First-principles data

r2SCAN meta-GGA run on NpTlK2F8 [I-4m2, tetragonal] finished: effective density of valence states at 300 K = 2.4e+20 per cm³, distance to the next valence band of its spin = 0.14 eV, distance to the valence top of the other spin = 0.34 eV
r2SCAN+rVV10 run on CeH2Cl [P-3m1, trigonal] finished: effective density of valence states at 300 K = 9.6e+20 per cm³, distance to the next valence band of its spin = 0.00 eV, distance to the valence top of the other spin = 1.41 eV
r2SCAN+rVV10 run on UCaRb2Se4 [P2/m, monoclinic] finished: effective density of valence states at 300 K = 8.6e+19 per cm³, distance to the next valence band of its spin = 0.37 eV, distance to the valence top of the other spin = 1.17 eV
r2SCAN+U run on CaV(BO3)2 [P-1] finished: effective density of valence states at 300 K = 1.6e+20 per cm³, distance to the next valence band of its spin = 1.29 eV, distance to the valence top of the other spin = 1.29 eV
r2SCAN+rVV10 run on C5H6O7U [P21, monoclinic] finished: effective density of valence states at 300 K = 1.3e+21 per cm³, distance to the next valence band = 0.00 eV
r2SCAN+rVV10 run on URa2S6 [P42/nmc, tetragonal] finished: effective density of valence states at 300 K = 1.5e+20 per cm³, distance to the next valence band of its spin = 0.00 eV, distance to the valence top of the other spin = 0.95 eV
r2SCAN meta-GGA run on PdZnLiF6 [P42nm, tetragonal] finished: effective density of valence states at 300 K = 3.3e+21 per cm³, distance to the next valence band of its spin = 0.00 eV, distance to the valence top of the other spin = 1.05 eV
r2SCAN+rVV10 run on GdRaCl5 [C2/c, monoclinic] finished: effective density of valence states at 300 K = 2.9e+19 per cm³, distance to the next valence band of its spin = 0.28 eV, distance to the valence top of the other spin = 0.05 eV
r2SCAN meta-GGA run on HfEuO3Cl [C2/m, monoclinic] finished: effective density of valence states at 300 K = 3.5e+20 per cm³, distance to the next valence band of its spin = 0.00 eV, distance to the valence top of the other spin = 0.53 eV
r2SCAN+U run on V5Ti3MgO16 [P1, triclinic] finished: effective density of valence states at 300 K = 2.8e+20 per cm³, distance to the next valence band of its spin = 0.06 eV, distance to the valence top of the other spin = 2.23 eV
r2SCAN meta-GGA run on U2PbS5 [P21/c, monoclinic] finished: effective density of valence states at 300 K = 3.9e+20 per cm³, distance to the next valence band of its spin = 0.00 eV, distance to the valence top of the other spin = 1.00 eV
r2SCAN+U run on CeMn2SnO6 [R3] finished: effective density of valence states at 300 K = 6.3e+20 per cm³, distance to the next valence band of its spin = 0.00 eV, distance to the valence top of the other spin = 0.26 eV
r2SCAN+U run on Ag2CrF7 [C2/c] finished: effective density of valence states at 300 K = 1.7e+20 per cm³, distance to the next valence band of its spin = 0.00 eV, distance to the valence top of the other spin = 0.39 eV
r2SCAN+U run on SrMnTiP3O12 [Cc, monoclinic] finished: effective density of valence states at 300 K = 4.8e+19 per cm³, distance to the next valence band of its spin = 0.42 eV, distance to the valence top of the other spin = 0.87 eV
r2SCAN+rVV10 run on Mn2GeSe4 [I-4, tetragonal] finished: effective density of valence states at 300 K = 1.1e+20 per cm³, distance to the next valence band of its spin = 0.00 eV, distance to the valence top of the other spin = 0.27 eV
r2SCAN+U run on RuCrCa2O6 [C2/m, monoclinic] finished: effective density of valence states at 300 K = 2.9e+20 per cm³, distance to the next valence band of its spin = 0.03 eV, distance to the valence top of the other spin = 0.12 eV
r2SCAN meta-GGA run on HgAgNa2F8 [P-1, triclinic] finished: effective density of valence states at 300 K = 1.3e+21 per cm³, distance to the next valence band of its spin = 0.60 eV, distance to the valence top of the other spin = 0.62 eV
r2SCAN+rVV10 run on UCl3F [C2/m] finished: effective density of valence states at 300 K = 6.6e+20 per cm³, distance to the next valence band of its spin = 0.01 eV, distance to the valence top of the other spin = 1.58 eV
r2SCAN+U+rVV10 run on MnFr3Cl5 [I4/mcm, tetragonal] finished: effective density of valence states at 300 K = 2.1e+20 per cm³, distance to the next valence band of its spin = 0.00 eV, distance to the valence top of the other spin = 0.07 eV
r2SCAN meta-GGA run on CuRb2ClF3 [Aea2, orthorhombic] finished: effective density of valence states at 300 K = 1.1e+21 per cm³, distance to the next valence band of its spin = 0.00 eV, distance to the valence top of the other spin = 0.02 eV
r2SCAN+rVV10 run on K2CeYS4 [P2/m] finished: effective density of valence states at 300 K = 1.4e+21 per cm³, distance to the next valence band of its spin = 2.01 eV, distance to the valence top of the other spin = 2.04 eV
r2SCAN+rVV10 run on PuHgLi2Cl8 [P2/m, monoclinic] finished: effective density of valence states at 300 K = 1.7e+20 per cm³, distance to the next valence band of its spin = 0.16 eV, distance to the valence top of the other spin = 0.22 eV
r2SCAN+U+rVV10 run on TiLiCs2Cl6 [Immm, orthorhombic] finished: effective density of valence states at 300 K = 9.5e+19 per cm³, distance to the next valence band of its spin = 1.57 eV, distance to the valence top of the other spin = 1.56 eV
r2SCAN+U+rVV10 run on TiUI6 [C2/m, monoclinic] finished: effective density of valence states at 300 K = 1.2e+20 per cm³, distance to the next valence band of its spin = 0.11 eV, distance to the valence top of the other spin = 0.83 eV
r2SCAN+U run on colquiriite-type CrCaLiF6 finished: effective density of valence states at 300 K = 3.7e+21 per cm³, distance to the next valence band of its spin = 0.00 eV, distance to the valence top of the other spin = 2.32 eV
r2SCAN meta-GGA run on PuMnBaO6 [P-31c, trigonal] finished: effective density of valence states at 300 K = 1e+21 per cm³, distance to the next valence band of its spin = 0.00 eV, distance to the valence top of the other spin = 0.85 eV
r2SCAN+U run on Ag3UI2F6 [C2/m] finished: effective density of valence states at 300 K = 7e+19 per cm³, distance to the next valence band of its spin = 0.11 eV, distance to the valence top of the other spin = 0.00 eV
r2SCAN+U+rVV10 run on VTl3K3Br8 [R-3m, rhombohedral] finished: effective density of valence states at 300 K = 5.1e+20 per cm³, distance to the next valence band of its spin = 0.00 eV, distance to the valence top of the other spin = 0.94 eV
r2SCAN meta-GGA run on PuCaSr2O6 [P21/c, monoclinic] finished: effective density of valence states at 300 K = 2.5e+20 per cm³, distance to the next valence band of its spin = 0.00 eV, distance to the valence top of the other spin = 1.35 eV
r2SCAN+rVV10 run on GdLiFr2Br6 [Fm-3m, cubic] finished: effective density of valence states at 300 K = 4.2e+20 per cm³, distance to the next valence band of its spin = 0.00 eV, distance to the valence top of the other spin = 0.00 eV
r2SCAN+U run on Ba4Fe2PtO10 [Cmce] finished: effective density of valence states at 300 K = 9.6e+19 per cm³, distance to the next valence band of its spin = 0.00 eV, distance to the valence top of the other spin = 0.35 eV
r2SCAN meta-GGA run on AmFr5O6 [C2/m, monoclinic] finished: effective density of valence states at 300 K = 3.8e+20 per cm³, distance to the next valence band of its spin = 0.83 eV, distance to the valence top of the other spin = 0.92 eV